bare AlN(10-10), Si atom (in F3Si; bonded to 3 F, and to N of the surface) of reacted SiF4 (split into F3Si (on Al and N) and F (on Al)), coverage 1.08 per nm² / r2SCAN+rVV10 (remark: other products may be lower) / distance from Si to its nearest bonded F neighbour 1.56 angstrom / distance from Si to its farthest bonded F neighbor 1.71 angstrom / bond length between adsorbate Si and surface N 1.68 angstrom / z − z(top heavy atom of the adsorbate-free surface) 1.7 angstrom
aqueous cleavage of the Zn-O bond of Zn(OH)(H2O)2-OZn(OH)(H2O)2 (a cluster model of an oxide of In, Ga, Zn or Sn, such as IGZO or ITO) by water, hydrolysis in pure water, 3 additional explicit water molecules / B3LYP-D4/C-PCM (remark: this method missed its lab check; the metal has fewer neighbors than in many solids, so may react far more easily than its film; the metal may hold too few waters; ωB97M-V's barriers on metals are below measured ones; forms with a further bridge, which can be much lower, were left out) / rise in G at 25 °C evaluated between the same two points as the ωB97M-V barrier 39.1 kJ mol⁻¹
H2O* → OH* + H* on Ru(10-15) already carrying 13.3 × 10¹⁴ O adatoms/cm², supercell area of 1.35 nm² / r2SCAN+rVV10//rev-vdW-DF2 (remark: the same calculation in rev-vdW-DF2 missed its lab check on clean surfaces' barriers; the layer rearranges into a higher form than its reference, and a lower one may exist; the barrier may be too high, as the path starts above the reactants' lowest state; the search may have missed a lower arrangement of the layer) / forward activation barrier from the adsorbed reactant 2.29 eV / reverse E_a relative to isolated adsorbed products 1.12 eV
electron-impact ion-pair formation of Sc⁺ and Cl⁻ from gas-phase ScCl / ωB97M-V//ωB97X-D3(BJ) (remark: not checked against measurements; a ground state's spin is unsure; spin-contaminated) / thermochemical threshold E_th(0 K) 7.41 eV
decomposition of adsorbed Ti(HBr)(NH)Br to adsorbed Ti(NH)Br and adsorbed HBr on N/Ti-terminated TiN(100) / harmonic transition-state theory on r2SCAN+rVV10//rev-vdW-DF2 (remark: the same calculation in rev-vdW-DF2 missed its lab check on barriers; freeing the products takes more than this barrier; a reactant or product has no intact minimum) / base-10 logarithm of the forward reaction rate constant in s⁻¹ at 200 °C 11.9 / base-10 logarithm of the forward reaction rate constant in s⁻¹ at 300 °C 12.0 / base-10 logarithm of the forward reaction rate constant in s⁻¹ at 400 °C 12.1
*CH3C(CH3)C(CH3)CH3 → *CH3C(CH2)C(CH3)CH3 + *H on RuAl(100) (Al-terminated) / r2SCAN+rVV10//rev-vdW-DF2 (remark: the same calculation in rev-vdW-DF2 missed its lab check) / forward activation barrier from the adsorbed reactant 1.05 eV / E_a,app (from the gas-phase reactant) 0.61 eV
gaseous Hf(NCO)3, name: tris(isocyanato)hafnium / ωB97M-V//ωB97X-D3(BJ) / Hf 5d character of the orbital vacated on vertical ionization 59 % / Hf 6s character of the orbital vacated on vertical ionization 34 % / fraction of the vertically ionized orbital outside the occupied free-atom shells 7 % / root-mean-square orbital radius r_rms of the electron removed by vertical ionization 1.6 angstrom
bare monoclinic HfO2(-111), ordered monolayer of the alcohol C8H18O (R-OH → RO* + H*, R = octyl, H* on a surface anion), 2.29 molecules per nm², 1 per cell / optB88-vdW on rev-vdW-DF2 geometries (remark: not checked against measurements) / average reaction energy per adsorbate (uncoated surface and gas as reference, negative = favourable) -2.43 eV